## hafnon (HfO4Si), aluminum-on-silicon substitution (AlSi), total magnetic moment 2 μB for q = +1 and 1 μB for q = 0
HSE06 results
remark: the same atoms are lower as another defect
ΔQ (+1/0): 2.80 amu^½ Å
peak atomic displacement for the +1/0 charge-state pair: 0.17 Å

## surface reaction SiH3N(CH3)2(a) → N(CH3)2(a) + SiH3(a) on ZrSi2(021) terminated by Si (cell with c < a < b)
RPBE//rev-vdW-DF2 results
remark: the path may rise further; only an estimate, as no saddle converged; the reactant is unbound in this method, so this means little
transition-state energy relative to the adsorbed reactant: 0.17 eV

## H-terminated Si(100)-(2×1) (one H per dimer atom), C atom (in C5H9O2; bonded to H and 2 C) of reacted acetylacetone (enol) (turned into C5H9O2 (with H from the slab, on Si)), surface concentration Γ = 0.85 nm⁻²
r2SCAN+rVV10 results
remark: other products may be lower
C-H bond distance: 1.08 Å
d_min(C–C): 1.34 Å
d_max(C–C): 1.50 Å
height relative to the topmost heavy atom of the surface before adsorption: 2.4 Å

## free-standing (001) slab of monoclinic (P21/c) ZrO2 with 8 cation layers, in-plane lattice: relaxed, reference area: as cut, surfaces: bare
LDA on r2SCAN+rVV10 geometries results
remark: not checked against measurements
surface energy per unit area (mean of both faces): 1.66 J/m^2
energy measured from that of the bulk P21/c monoclinic structure: 347.1 meV per cation
absolute value of the vacuum-level discontinuity across the film: 0.00 eV

## isolated Rh⁰–Rh⁰ atom pair, b = 0 trajectory on the lowest electronic state found, as a function of relative translational energy
scalar-relativistic ωB97M-V results
remark: not checked against measurements
minimum internuclear distance at a collision energy of 1 eV: 1.801 Å
minimum internuclear distance at a collision energy of 3 eV: 1.711 Å
minimum internuclear distance at a collision energy of 10 eV: 1.561 Å
minimum internuclear distance at a collision energy of 30 eV: 1.371 Å
minimum internuclear distance at a collision energy of 100 eV: 1.131 Å
minimum internuclear distance at a collision energy of 300 eV: 0.913 Å

## HfO2 (space group Pca21), vacancy of O, on the O site with 4 Hf neighbours at a mean 2.18 Å, net spin 1 μB at charge -1 and 0 μB at charge -2
HISS results
remark: such barriers missed their lab check, and real ones can be far lower
height of the crossing point above the initial-state minimum in the configuration coordinate diagram, electron capture at q = -1: 0.00 eV
Marcus-theory energy barrier to electron capture, initial charge -1: 0.00 eV

## sixth transition state in the aqueous cleavage of the Si-N bond of Si(NH2)2F-NHSiH3 (a cluster model of silicon nitride) by water (helped by H3PO4), 3 further explicit waters, etchant at 1 mol/L, associative path; at this point: Si-O forms
B3LYP-D4/C-PCM results
Si–N_LG distance (LG: leaving group): 1.761 Å
magnitude of the imaginary wavenumber: 90 cm⁻¹
forming Si–O bond distance: 2.460 Å
entering group–reaction centre–leaving group angle: 173 deg

## surface reaction CCHCHCC_ads → CCHCHC_ads + C_ads over Ru(0001)
r2SCAN+rVV10//rev-vdW-DF2 results
remark: not checked against measurements
surface reaction energy ΔE, each adsorbate in its own cell: -0.68 eV

## (Zn, Ti)-codoped GaN in the rocksalt structure (16.7% and 16.7% of cation sites, respectively), zero stress, one Ga32Zn8Ti8N48 special quasirandom structure (SQS)
r2SCAN+rVV10 results
effective coordination number of nitrogen: 5.8
mean bond length of nitrogen atoms: 2.110 Å

## the reaction SiCl2F2* → SiClF2* + Cl* on Si-terminated PtSi(011) (axes b < a < c)
r2SCAN+rVV10//rev-vdW-DF2 results
remark: not checked against measurements
surface reaction energy ΔE, each adsorbate in its own cell: -1.55 eV

## rutile O2Sn, fluorine–vacancy defect pair (FO–VSn), net charge -3 e
r2SCAN results
Bader effective charge of an individual O atom at a distance of 2.2 Å from the defect center: -1.23 e
average partial charge from Bader analysis of 2 oxygen atoms 2.4 Å away from the defect center: -1.18 e
Bader effective charge of an individual Sn atom at a distance of 2.4 Å from the defect center: 2.58 e
Bader effective charge of an individual O atom at a distance of 2.7 Å from the defect center: -1.24 e
Bader effective charge of an individual Sn atom at a distance of 2.8 Å from the defect center: 2.59 e
average partial charge from Bader analysis of 2 oxygen atoms 3.1 Å away from the defect center: -1.29 e

## β-Ga2O3 (space group C2/m), P on O's site, threefold (two tetrahedral Ga neighbors) O site, charge +1, P relaxed off the site, no free-carrier scattering, 1e20 defects/cm³
r2SCAN + T-matrix and Boltzmann transport results
remark: this method missed its lab check on dopants that give free carriers; the defect's scattering is probably a little low
average rate of phonon scattering by defects at 1.5 THz from bond-stiffness changes alone: 2.1 ns⁻¹
average rate of phonon scattering by defects at 2 THz from bond-stiffness changes alone: 12 ns⁻¹
average rate of phonon scattering by defects at 3 THz from bond-stiffness changes alone: 100 ns⁻¹
average rate of phonon scattering by defects at 4 THz from bond-stiffness changes alone: 110 ns⁻¹
average rate of phonon scattering by defects at 6 THz from bond-stiffness changes alone: 100 ns⁻¹

## perovskite BaSnO3, stress-free, space group Pm-3m
r2SCAN+rVV10 results
remark: not checked against measurements
shortest pseudocubic lattice constant: 4.121 Å
middle pseudocubic lattice constant: 4.121 Å
longest pseudocubic lattice constant: 4.121 Å
Vf.u.: 69.98 Å³
largest atomic shift from an ideal position: 0.00 Å

## the reaction SiHF3* → SiF3* + H* on Ir(111)
r2SCAN+rVV10//rev-vdW-DF2 results
remark: the same calculation in rev-vdW-DF2 missed its lab check; the path may rise further; it probably has a faster way to split; only an estimate, as no saddle converged
transition-state energy relative to the adsorbed reactant: 0.01 eV
transition-state energy relative to the gas-phase reactant: -0.33 eV

## 1T-CS2Ta2 (space group P-3m1), cell and coordinates from the r²SCAN meta-GGA
HSE06 results
remark: without dispersion, so weakly bound layers or chains may lie too far apart
(ρ₀λ)_a, constant mean free path: 13.5 ×10⁻¹⁶ Ω m²
c-axis ρ₀λ figure of merit in the constant-mean-free-path approximation: 575 ×10⁻¹⁶ Ω m²
ρ·λ (constant-MFP model, with ρ taken as 3/Tr σ): 20.1 ×10⁻¹⁶ Ω m²

## the gas-phase dissociative ionization e⁻ + Rh(CO)(PMe3) → Rh(CO) + PMe3⁺ + 2 e⁻
r2SCAN-D4//ωB97X-D3(BJ) results
remark: not checked against measurements
0 K thermochemical threshold energy: 9.43 eV

## tetragonal (P42/nmc) ZrO2 with uncompensated vacancies on 1.56% of the O sites, clamped to the polar phase's (001) plane at 0% biaxial strain, in its own lowest orientation, Zr32O63 cell
r2SCAN+rVV10 results
average Born effective charge of Zr: 5.39 e
average Born effective charge of O: -2.74 e

## gas-phase reaction Zr(MeCp)2Me(OMe) → Zr(MeCp)Me(OMe) + MeCp
a collision-limit estimate on CCSD(T)//PBE0-D3(BJ) results
remark: not checked against measurements
maximum possible log10 k∞ at 200 °C, k∞ in s⁻¹: -21.5
maximum possible log10 k∞ at 300 °C, k∞ in s⁻¹: -13.9
maximum possible log10 k∞ at 400 °C, k∞ in s⁻¹: -8.7

## the aqueous cleavage of the Ge-Si bond of GeH(SiH3)F-SiH3 (a cluster model of SiGe) by HF, 3 further explicit waters, etchant at 1 mol/L, associative path
LC-ωPBE-D3(BJ)/SMD//B3LYP-D4 results
remark: this method missed its lab check; ωB97M-V's barriers for Ge and SiGe are far above those from measured etch rates
largest free energy barrier at 25 °C measured from the reactants or any preceding minimum: 165.2 kJ mol⁻¹
per-bond log10 TST rate (rate in s⁻¹) for 1 M etchant at T = 25 °C: -16.1

## gas-phase dissociative ionization e⁻ + AlMe2(OAc) → AlMe(OAc) + CH3⁺ + 2 e⁻
CCSD(T)//ωB97X-D3(BJ) results
remark: not checked against measurements
0 K thermochemical threshold energy: 13.51 eV

## Zn substituting for one Si atom at a depth of 0.6 Å in Co/Si-terminated CoSi(100)
r2SCAN+rVV10 on rescaled rev-vdW-DF2 geometries results
remark: the same calculation in rev-vdW-DF2 missed its lab check on pure metals; the slab may have a lower magnetic state; the clean slab may be magnetic
E_sub (Zn replacing Si, solid Zn and Si as references): 1.12 eV

## LiRuSn4 (space group I4/mcm), r2SCAN structure
LAK results
(ρ₀λ)_a, constant mean free path: 30.3 ×10⁻¹⁶ Ω m²
c-axis ρ₀λ figure of merit in the constant-mean-free-path approximation: 13.5 ×10⁻¹⁶ Ω m²
ρ·λ (constant-MFP model, with ρ taken as 3/Tr σ): 21.4 ×10⁻¹⁶ Ω m²

## amorphous In-Ga-Zn oxide (In:Ga:Zn = 2:1:1), Ga atom (bonded to 4 O; 3.66 Å from the defect) at interstitial H (charge +1; as a hydroxyl; nearest metals In at 2.4 Å, In at 2.5 Å, Ga at 2.6 Å, In at 2.8 Å and In at 3.0 Å)
r2SCAN results
remark: not checked against measurements; a learned potential made the glass; without the cell's charged background, about 0.2 eV higher per unit of positive charge; with the core hole its sign may differ
initial-state contribution to the Ga 1s binding energy shift from the average over Ga atoms in the defect-free film: 0.23 eV
initial-state Ga 1s core-level shift (CLS) from the same atom's binding energy in the pristine structure: 0.08 eV

## dissociative electron ionisation of an isolated SF3Br molecule into SF2Br⁺, atomic fluorine and 2 outgoing electrons
ωB97M-V//ωB97X-D3(BJ) results
remark: not checked against measurements
0 K thermochemical threshold energy: 11.73 eV